Within r2SCAN+rVV10, the 180° DW on (11$\bar{2}$0) in wurtzite-type AlN (armchair IDB, ε$_{11}$ = ε$_{22}$ = +4% (3 = polar axis)) is found to have a mean bond distance around Al atoms in the domain interior of 1.927 angstrom, a mean Al bond length at the domain wall of 1.924 angstrom and a mean bond length of Al at the moving wall's transition state of 1.937 angstrom.

Within r2SCAN+rVV10, Al-doped rutile TiO$_2$ with 2 Al replacing Ti and 1 O vacancy per 16 formula units (lowest-energy arrangement considered, -1% biaxial epitaxial strain, (101) film, SG P1) (remark: not checked against measurements; the rutile cell can't hold a distortion that may lower it; for one orientation of the dopants) is found to have an average bond length at the Al sites of 1.894 angstrom, a minimum first-shell bond length R$_{min}$ of Al of 1.859 angstrom, an ECN of Al of 6, a max. Al displacement from ideal site of 0.07 angstrom, an average bond length at the Ti sites of 1.931 angstrom and a minimum first-shell bond length R$_{min}$ of Ti of 1.754 angstrom.